First-principles data

Calculations on monoclinic silver iron fluoride AgFe$_4$F$_{14}$(100) (P2$_1$/m) with r²SCAN+U (remark: may be polar) yield a surface energy of 0.96 J/m².